Calculated properties

When a neutral H interstitial in BiAsO4 [P21/c] (24-atom cell) is calculated with WC, the calculated widest gap near the Fermi level is 1.576 eV and the calculated gap between filled and empty levels is 0.591 eV.

When ordered Sn$_{0.5}$Si$_{0.5}$O$_2$ [P2$_1$/c, #14] is calculated with DFT (PBEsol), the volume is 9.8 Å³ per atom.